Calculated properties

r2SCAN+rVV10 gives Eu-doped polar orthorhombic Hf0.5Zr0.5O2 (Pca2₁) with Eu on 18.8% of cation sites and charge-compensating vacancies on 4.69% of O sites (relaxed lattice parameters and positions (zero stress), one Hf13Zr13Eu6O61 SQS, no configurational averaging) (remark: the polar phase is strongly distorted; a more distorted form of the stress-free polar phase is lower) a theoretical density of 8.020 g/cm3 and an effective frequency of the polar lattice vibrations of 266 cm^-1.